DFT results

## amorphous InGaZnO₄ with a low mass density of 5.53 g cm⁻³, O atom (bonded to 2 In and 1 Zn; 3.00 Å from the defect) at an O vacancy holding two H (charge 0; as two H on metals; the missing O was bonded to 2 In and 1 Zn; nearest metals In at 2.0 Å, Zn at 2.1 Å, In at 2.1 Å, Zn at 3.6 Å and Zn at 3.6 Å)
r²SCAN results
remark: such values missed their lab check; a learned potential made the glass
¹⁷O quadrupolar coupling constant C_Q: 4.16 MHz
quadrupolar asymmetry parameter ηQ: 0.81